Q: What does r2SCAN+rVV10 give for HF-exposed a-HfO2 (initially 6.7 OH/nm²), HF uptake 0.8 nm⁻² (1.20 nm² supercell) (remark: a rebuilt layer, which a real surface needn't reach; from a provisional projection; one patch of a glass that a learned potential made)?
A: The mean H-O ICOHP (added H bonded to 1 O) is -7.85 eV and the mean H-O bond order ICOBI (added H bonded to 1 O) is 0.58.

Q: What does r2SCAN+rVV10 give for hydroxylated wurtzite ZnO(0001), with 5.6 bridging OH per nm², after adsorbing 0.9 HCl per nm² (1.08 nm² cell) (remark: a rebuilt layer, which a real surface needn't reach; from a provisional projection; the polar slab has an unscreened field)?
A: The mean H-O ICOHP (added H bonded to 1 O) is -9.07 eV and the mean H-O bond order ICOBI (added H bonded to 1 O) is 0.72.